Simulation summary

[PBEsol] Cd6S5Te [R3], at 3 GPa: theoretical bandgap = 0.92 eV
[r2SCAN] Ba3Mg3In2Ga [P-62m]: theoretical bandgap = 0.00 eV
[evGW@r²SCAN] SrAg2SiS3Se [P1]: theoretical bandgap = 1.91 eV
[DD-r²SCANH] CSe2 [Pbcn, orthorhombic]: theoretical bandgap = 4.23 eV
[LAK] Ba2Y2O4IBr [P4mm, tetragonal]: theoretical bandgap = 3.13 eV
[r2SCAN] Ti4N3O [Cmmm], on the lattice of Ti4C3O: theoretical bandgap = 0.00 eV
[GW (G0W0 from PBEsol)] Na3AsS4 [I-42m, tetragonal]: theoretical bandgap = 4.22 eV
[TM] CdIrF6 [R-3, rhombohedral] (remark: doubtful: the gap is so narrow that the bands may be crossed or inverted): theoretical bandgap = 0.10 eV
[HSE06] BaRhCoSn2 [P4/nmm]: theoretical bandgap = 0.00 eV
[GLLB-SC] ordered BCl1.5I1.5 [P-6, hexagonal], at 1.5 gigapascals: theoretical bandgap = 4.12 eV
[TASK] Sn2SiSe3S [Cm], Cm order with 33% unlike pairs: theoretical bandgap = 1.23 eV
[PBEsol] Ca2Ni3P [R-3m]: theoretical bandgap = 0.00 eV